Calculated properties

With r²SCAN+rVV10, we obtain for InSbTe3 (#11) a bulk modulus B of 30 GPa.
With r²SCAN+rVV10, we obtain for Ba2SiSe2S2 (P21/m) a bulk modulus B of 35 GPa.
With r2SCAN, we obtain for As3Si3Ti10 (#189) a bulk modulus B of 142 GPa.
With r2SCAN, we obtain for B2LaRh2 (#70) a bulk modulus B of 171 GPa.
Calculations on ErNiP (#194) with r2SCAN yield a bulk modulus B of 138 GPa.
With r2SCAN, we obtain for Gd4K2Na2Nb2O13 (#15) a bulk modulus B of 93 GPa.
Calculations on Hf7Cu10 (Cmce) with r2SCAN yield a bulk modulus B of 147 GPa.
Calculations on LiNSr (#131) with r2SCAN yield a bulk modulus B of 58 GPa.
Calculations on Ge3La6N2 (#139) with r2SCAN yield a bulk modulus B of 63 GPa.
Calculations on B2 GaNi with LDA yield a bulk modulus B of 194 GPa.
With r2SCAN, we obtain for As2PtSr2 (#12) a bulk modulus B of 59 GPa.
With r2SCAN, we obtain for BiTe2Y3 (#12) a bulk modulus B of 63 GPa.
Calculations on Sr2FeO3F (P4/nmm) with r²SCAN+U yield a bulk modulus B of 109 GPa.
With r2SCAN, we obtain for AlNiPd4 (#65) a bulk modulus B of 177 GPa.
With r2SCAN, we obtain for Be3Pt5 (#123) a bulk modulus B of 237 GPa.
With r2SCAN, we obtain for Ag3CsSe2 (#12) a bulk modulus B of 32 GPa.